Calculated properties

At the DD-RSH-CAM level, a boron interstitial defect (B_i) in monoclinic As2Se3 (P2_1/c) (remark: a lower state may be missing; this method missed its lab check) shows a lowest stable charge of -1 e.

According to DD-RSH-CAM, N on O's site in HfZrO4 (P21) (an ordered alloy, on the 2a site with 2 Zr + 1 Hf + 1 O neighbours at a mean 2.21 Å) (remark: a further charge may be stable; this method missed its lab check) has a lowest stable charge of -1 e.

According to DD-RSH-CAM, a chromium interstitial defect (Cr_i) in ZB AsGa (remark: a lower state may be missing; a further charge may be stable; this method missed its lab check) has a lowest stable charge of 0.00 e.

At the r2SCAN with HSE06 band edges level, a substitutional cerium impurity at the zirconium site (Ce_Zr) in t-O2Zr (remark: not checked against measurements) shows a lowest stable charge of -1 e.

According to HSE06, a substitutional molybdenum impurity at the yttrium site (Mo_Y) in Al3N4Y (Cm) (alloy with an ordered atomic arrangement) (remark: a charge may not be stable) has a lowest stable charge of -1 e.

At the r2SCAN with HSE06 band edges level, Ta on Y's site in rhombohedral YOF (R-3m) (remark: the carriers may be the host's own; a charge may not be stable; a further charge may be stable) shows a lowest stable charge of -3 e.

At the HSE06 level, a substitutional platinum impurity at the germanium site (Pt_Ge) in zinc-blende GeSi (F-43m) (remark: a charge may not be stable) shows a lowest stable charge of -2 e.

At the DD-RSH-CAM level, a substitutional zinc impurity at the aluminum site (Zn_Al) in Al7BN8 (Cm) (ordered-alloy cell, site 4b, N coordination number 4, mean interatomic distance to these N atoms 1.90 Å) (remark: a charge may not be stable; the carriers may be the host's own; a further charge may be stable; this method missed its lab check) shows a lowest stable charge of -3 e.

At the r2SCAN with HSE06 band edges level, a silicon interstitial defect (Si_i) in 2H-AlN (remark: a lower state may be missing) shows a lowest stable charge of -2 e.

At the DD-RSH-CAM level, interstitial As in ferroelectric LiNbO3 (R3c) (remark: a lower state may be missing; this method missed its lab check) shows a lowest stable charge of -1 e.

At the HSE06 level, a substitutional silicon impurity at the titanium site (Si_Ti) in tausonite (O3SrTi) (remark: a further charge may be stable) shows a lowest stable charge of 0.00 e.

According to r2SCAN+rVV10 with HSE06 band edges, a substitutional nickel impurity at the tungsten site (Ni_W) in 2H-S2W (P6_3/mmc) (remark: a charge may not be stable; a lower state may be missing; this method missed its lab check) has a lowest stable charge of -2 e.

According to DD-RSH-CAM, a manganese interstitial defect (Mn_i) in baddeleyite-type HfO2 (remark: a lower state may be missing; this method missed its lab check) has a lowest stable charge of -1 e.

According to HSE06, interstitial C in rutile MgF2 (P42/mnm) (remark: a lower state may be missing; the guest may have taken a host atom's site; a further charge may be stable; this method missed its lab check) has a lowest stable charge of -3 e.

At the HSE06 level, Zr on Sn's site in α-SnO (P4/nmm) (remark: a further charge may be stable; this method missed its lab check) shows a lowest stable charge of 0.00 e.

At the HSE06 level, a substitutional molybdenum impurity at the aluminum site (Mo_Al) in Al7GaN8 (Cm) (ordered-alloy cell, site 4b, N coordination number 4, mean interatomic distance to these N atoms 1.89 Å) (remark: a charge may not be stable) shows a lowest stable charge of -2 e.

At the HSE06 level, a boron interstitial defect (B_i) in CN4Si2 (Aea2) (remark: a lower state may be missing; a further charge may be stable; the carriers may be the host's own; a charge may not be stable; this method missed its lab check) shows a lowest stable charge of -3 e.

According to r2SCAN with HSE06 band edges, a substitutional palladium impurity at the titanium site (Pd_Ti) in rutile O2Ti (P4_2/mnm) (remark: a further charge may be stable; a lower state may be missing) has a lowest stable charge of -4 e.

According to r2SCAN with HSE06 band edges, Ba on Ge's site in diamond-cubic Ge (Fd-3m) (remark: a further charge may be stable; a charge may not be stable; this method missed its lab check) has a lowest stable charge of -2 e.

At the DD-RSH-CAM level, a tungsten interstitial defect (W_i) in zinc-blende InP (remark: a lower state may be missing; a further charge may be stable; this method missed its lab check) shows a lowest stable charge of 0.00 e.

According to HSE06, an iron interstitial defect (Fe_i) in B3 AlSb (remark: a lower state may be missing; a charge may not be stable; this method missed its lab check) has a lowest stable charge of -1 e.

At the DD-RSH-CAM level, C on S's site in wurtzite CdS (P63mc) (remark: a charge may not be stable; a further charge may be stable) shows a lowest stable charge of -2 e.

At the DD-RSH-CAM level, a substitutional erbium impurity at the aluminum site (Er_Al) in α-Al2O3 shows a lowest stable charge of -2 e.

At the r2SCAN with HSE06 band edges level, a silicon interstitial defect (Si_i) in CuAu-I AlAs2Ga (alloy with an ordered atomic arrangement) (remark: a further charge may be stable; a lower state may be missing) shows a lowest stable charge of 0.00 e.

At the HSE06 level, a tungsten interstitial defect (W_i) in B4C (Cm) (remark: a lower state may be missing; a charge may not be stable; this method missed its lab check) shows a lowest stable charge of -3 e.

At the r2SCAN+rVV10 with HSE06 band edges level, a chromium interstitial defect (Cr_i) in 2H-Se2W (remark: a lower state may be missing; a further charge may be stable) shows a lowest stable charge of 0.00 e.

At the DD-RSH-CAM level, interstitial Au in 4H-SiC (P63mc) (remark: a lower state may be missing; this method missed its lab check) shows a lowest stable charge of -1 e.

At the DD-RSH-CAM level, Zn on Ge's site in GeSi3 (P-4m2) (an ordered alloy) (remark: a further charge may be stable; a charge may not be stable; this method missed its lab check) shows a lowest stable charge of -2 e.

According to DD-RSH-CAM, a boron interstitial defect (B_i) in zinc-blende AsIn (remark: a lower state may be missing; this method missed its lab check) has a lowest stable charge of 0.00 e.

According to HSE06, a ruthenium interstitial defect (Ru_i) in bromellite (BeO) (remark: a lower state may be missing; a further charge may be stable; this method missed its lab check) has a lowest stable charge of -4 e.

At the HSE06 level, a nitrogen interstitial defect (N_i) in alpha-GeTe (R3m) (remark: a charge may not be stable; a lower state may be missing; a further charge may be stable; this method missed its lab check) shows a lowest stable charge of -3 e.

At the DD-RSH-CAM level, a zinc interstitial defect (Zn_i) in bixbyite O3Y2 (remark: a lower state may be missing; the guest may have taken a host atom's site; a further charge may be stable; this method missed its lab check) shows a lowest stable charge of -2 e.